Simulation summary

Si(001)-(2×1):H surface (termination intact outside the sites involved), band of the rock of SiH3 bonded to Ge (2 modes per cell) at the reacting site after the step SiH4(g) → SiH3* + H* (at the two atoms of one dimer (bare Ge and bare Ge)), in-plane cell area of 2.4 nm² by PBEsol (remark: not checked against measurements; the product may have lower forms; rough, from few k-points) → in-plane IR intensity per cell (x + y) 23 km/mol
hydroxylated (101) face of α-cristobalite SiO<sub>2</sub> with 4.9 OH nm⁻² present as single silanols, band of the bend of OH bonded to Si (mixed with the Si-O stretch of OH bonded to Si; the lower in wavenumber of 2 such; one mode per cell) at the reacting site after the step Hf-O-H* + SiCl4 → Hf-O-SiCl3* + HCl (earlier: HfCl4 binds at O-H and loses Cl as HCl, then H2O replaces the grafted group's Cl with OH, releasing HCl (three times)), in-plane cell area of 1.6 nm² by r2SCAN+rVV10 (remark: not checked against measurements; the product may have lower forms) → IR band intensity per simulation cell (electric field along the surface normal) 41 km/mol